Task: estimate the HSE06 on r2SCAN+rVV10 geometries result for a slab model of the tetragonal HfO<sub>2</sub> (001) surface (P42/nmc, free-standing, 6 cation layers) (indexed on a 3.6 × 3.6 × 5.2 Å cell, with 1 × (O replaced by NH) on each face per 25 Å² cell) (remark: not checked against measurements).
Answer: energy of the crystal that it was cut from relative to the bulk monoclinic (P21/c) phase 154.7 meV per cation